Simulation summary

Crystal	Case	Method	Remark	Shortest cell edge in the pseudocubic setting [angstrom]	Intermediate edge length of the pseudocubic cell [angstrom]	Longest pseudocubic lattice constant [angstrom]
Hf0.5Zr0.5O2 in space group Pca2₁ (No. 29)	epitaxially strained to the (101) plane of the polar phase at -1% biaxial strain, in its own lowest-energy orientation, single Hf16Zr16O64 SQS	DFT (LDA)	not checked against measurements	4.947	5.009	5.197
antipolar Hf0.5Zr0.5O2 (Pbca, No. 61) with 1.56% C occupancy of the anion positions and 1.56% of the O positions unoccupied to compensate	cell and ions relaxed to zero stress, single Hf16Zr16CO62 SQS cell	DFT (LDA)	not checked against measurements	4.975	5.038	5.194
charge-compensated La-doped HfO2, space group Pbcn (No. 60), 6.25% cation-site doping, 1.56% of O sites vacant	epitaxially strained to the (001) plane of the polar phase at -2% biaxial strain, in its own lowest-energy orientation, single Hf30La2O63 SQS	DFT-r2SCAN	not checked against measurements	4.956	5.175	5.751
Y/Ta co-substituted Pca2₁ HfO2 (Y on 6.25% of cation sites, Ta on 6.25% of cation sites)	epitaxially strained to the (001) plane of the polar phase at +2% biaxial strain, in its own lowest-energy orientation, single Hf28Y2Ta2O64 SQS	DFT-r2SCAN	not checked against measurements	4.989	5.143	5.360
antipolar orthorhombic Pbca Hf0.5Zr0.5O2 with a titanium cation fraction of 12.5%	epitaxially strained to the (001) plane of the polar phase at +2% biaxial strain, in its own lowest-energy orientation, single Hf14Zr14Ti4O64 SQS	DFT-PBEsol	not checked against measurements	4.886	5.092	5.330
antipolar orthorhombic Pbca HfO2 with cation fractions of 3.12% magnesium and 3.12% molybdenum	cell and ions relaxed to zero stress, single Hf30MgMoO64 SQS cell	DFT (LDA)	not checked against measurements	4.941	4.996	5.166
charge-compensated Tb-doped tetragonal Hf0.5Zr0.5O2 (P42/nmc) with Tb on 18.8% of cation sites and vacancies on 4.69% of O sites	cell and ions relaxed to zero stress, single Hf13Zr13Tb6O61 SQS cell	r2SCAN+rVV10	not checked against measurements; the tetragonal cell is distorted, and is tetragonal only on average; nearer to cubic than to tetragonal	5.136	5.145	5.147
Ce-doped polar orthorhombic Hf0.5Zr0.5O2 (Pca2₁) with Ce on 12.5% of cation sites	epitaxially strained to the (001) plane of the polar phase at +2% biaxial strain, in its own lowest-energy orientation, single Hf14Zr14Ce4O64 SQS	DFT-PBEsol	not checked against measurements	5.024	5.189	5.383
antipolar orthorhombic Pbca HfO2 with an indium cation fraction of 6.25% and a compensating oxygen-vacancy concentration of 1.56% of O sites	epitaxially strained to the (111) plane of the polar phase at -2% biaxial strain, in its own lowest-energy orientation, single Hf30In2O63 SQS	DFT-r2SCAN	not checked against measurements	4.984	5.027	5.201
HfO2 (polar orthorhombic Pca2₁) doped with Ca on 6.25% of the cation sublattice and charge-balanced by vacancies on 3.12% of O sites	epitaxially strained to the (001) plane of the polar phase at -2% biaxial strain, in its own lowest-energy orientation, single Hf30Ca2O62 SQS	r2SCAN+rVV10	not checked against measurements	4.922	5.136	5.267
antipolar orthorhombic Pbca HfO2 with a strontium cation fraction of 6.25% and a compensating oxygen-vacancy concentration of 3.12% of O sites	epitaxially strained to the (001) plane of the polar phase at -2% biaxial strain, in its own lowest-energy orientation, single Hf30Sr2O62 SQS	DFT-PBEsol	not checked against measurements	4.922	5.149	5.248
antipolar orthorhombic Pbca HfO2 with an yttrium cation fraction of 6.25% and a compensating oxygen-vacancy concentration of 1.56% of O sites	epitaxially strained to the (111) plane of the polar phase at -2% biaxial strain, in its own lowest-energy orientation, single Hf30Y2O63 SQS	DFT-PBEsol	not checked against measurements	4.994	5.035	5.183
monoclinic (P21/c) ZrO2 with Sr on 3.12% of the cation sites and Nb on 6.25% of the cation sites	stress-free, one quasi-random Zr29Nb2SrO64 cell	DFT (LDA)	not checked against measurements	5.087	5.188	5.235
tetragonal (P42/nmc) HfO2 with Gd on 12.5% of the cation sites and F on 6.25% of the anion sites	stress-free, one quasi-random Hf28Gd4O60F4 cell	DFT-PBEsol	not checked against measurements; the tetragonal cell is distorted, and is tetragonal only on average	5.107	5.124	5.198
P42/nmc Hf0.5Zr0.5O2 containing 3.12 cation% Sr, compensating O vacancies on 1.56% and further uncompensated O vacancies on 1.56% of the O sites	cell and ions relaxed to zero stress, single Zr16Hf15SrO62 SQS cell	r2SCAN+rVV10	not checked against measurements; the tetragonal cell is distorted, and is tetragonal only on average	5.093	5.097	5.160
antipolar orthorhombic Pbca Hf0.5Zr0.5O2 with a lutetium cation fraction of 6.25% and a compensating oxygen-vacancy concentration of 1.56% of O sites	epitaxially strained to the (001) plane of the polar phase at 0% biaxial strain, in its own lowest-energy orientation, single Hf15Zr15Lu2O63 SQS	DFT-r2SCAN	not checked against measurements	5.062	5.090	5.272
antipolar orthorhombic (Pbca) HfO2 with Li on 6.25% of the cation sites and compensating vacancies on 4.69% of the O sites	stress-free, one quasi-random Hf30Li2O61 cell	DFT-PBEsol	not checked against measurements	4.978	5.085	5.203
monoclinic (P21/c) ZrO2 with N on 1.56% of the anion sites and H on 1.56% of the anion sites	stress-free, Zr32O62NH cell	DFT-r2SCAN	not checked against measurements	5.159	5.217	5.336
Hf0.5Zr0.5O2 (polar orthorhombic Pca2₁) doped with La on 12.5% of the cation sublattice and charge-balanced by vacancies on 3.12% of O sites	epitaxially strained to the (111) plane of the polar phase at +2% biaxial strain, in its own lowest-energy orientation, single Hf14Zr14La4O62 SQS	r2SCAN+rVV10	not checked against measurements; the best-oriented polar phase is strongly distorted	5.156	5.198	5.320
La/Ta co-substituted Pca2₁ Hf0.5Zr0.5O2 (La on 6.25% of cation sites, Ta on 6.25% of cation sites)	epitaxially strained to the (001) plane of the polar phase at 0% biaxial strain, in its own lowest-energy orientation, single Hf14Zr14La2Ta2O64 SQS	DFT-PBEsol	not checked against measurements	5.072	5.092	5.263
HfO2 (polar orthorhombic Pca2₁) doped with Mg on 6.25% of the cation sublattice and charge-balanced by vacancies on 3.12% of O sites	epitaxially strained to the (111) plane of the polar phase at 0% biaxial strain, in its own lowest-energy orientation, single Hf30Mg2O62 SQS	DFT (LDA)	not checked against measurements	4.986	5.001	5.166
antipolar orthorhombic Pbca HfO2 with cation fractions of 9.38% scandium and 9.38% phosphorus	cell and ions relaxed to zero stress, single Hf26Sc3P3O64 SQS cell	DFT-PBEsol	not checked against measurements	5.020	5.069	5.215
charge-compensated Nd-doped tetragonal HfO2 (P42/nmc) with Nd on 6.25% of cation sites and vacancies on 1.56% of O sites	epitaxially strained to the (001) plane of the polar phase at 0% biaxial strain, in its own lowest-energy orientation, single Hf30Nd2O63 SQS	r2SCAN+rVV10	not checked against measurements; the tetragonal cell is distorted, and is tetragonal only on average	5.041	5.104	5.258
monoclinic (P21/c) ZrO2 with Al on 6.25% of the cation sites and compensating vacancies on 1.56% of the O sites, with the dopants filling adjacent cation planes in turn, normal to the polar phase's c axis	stress-free, Zr30Al2O63 cell	DFT-r2SCAN	not checked against measurements	5.146	5.186	5.341
antipolar orthorhombic Pbca HfO2 with cation fractions of 6.25% aluminum and 6.25% tantalum	epitaxially strained to the (001) plane of the polar phase at 0% biaxial strain, in its own lowest-energy orientation, single Hf28Al2Ta2O64 SQS	r2SCAN+rVV10	not checked against measurements	4.979	5.003	5.233
antipolar orthorhombic Pbca Hf0.25Zr0.75O2 with a lanthanum cation fraction of 6.25% and a compensating oxygen-vacancy concentration of 1.56% of O sites	cell and ions relaxed to zero stress, single Zr23Hf7La2O63 SQS cell	DFT-PBEsol	not checked against measurements	5.044	5.110	5.268
t-ZrO2 (P42/nmc) co-doped on the anion sublattice with 3.12% N and 3.12% Cl	Zr32O60N2Cl2 periodic cell, no epitaxial constraint, relaxed lattice	DFT-HSE06	not checked against measurements; the tetragonal cell is distorted, and is tetragonal only on average	5.129	5.139	5.293
antipolar orthorhombic Pbca ZrO2 with cation fractions of 3.12% silicon and 3.12% titanium	cell and ions relaxed to zero stress, single Zr30SiTiO64 SQS cell	DFT-r2SCAN	not checked against measurements	5.025	5.089	5.241
Sn-doped tetragonal ZrO2 (P42/nmc) with 6.25% of the cation sites substituted	epitaxially strained to the (111) plane of the polar phase at +2% biaxial strain, in its own lowest-energy orientation, single Zr30Sn2O64 SQS	DFT (LDA)	not checked against measurements; the tetragonal cell is distorted, and is tetragonal only on average	5.064	5.069	5.185
yttrium and tungsten co-doped ZrO2, monoclinic P21/c polymorph, 6.25% and 3.12% of cation sites respectively	cell and ions relaxed to zero stress, single Zr29Y2WO64 SQS cell	DFT-r2SCAN	not checked against measurements	5.164	5.233	5.342
antipolar orthorhombic Pbca ZrO2 with a calcium cation fraction of 6.25% and a compensating oxygen-vacancy concentration of 3.12% of O sites	epitaxially strained to the (111) plane of the polar phase at -2% biaxial strain, in its own lowest-energy orientation, single Zr30Ca2O62 SQS	DFT-r2SCAN	not checked against measurements	5.039	5.120	5.236
antipolar orthorhombic (Pbca) Hf0.5Zr0.5O2 with Pr on 6.25% of the cation sites and compensating vacancies on 1.56% of the O sites	stress-free, one quasi-random Hf15Zr15Pr2O63 cell	r2SCAN+rVV10	not checked against measurements	5.038	5.105	5.266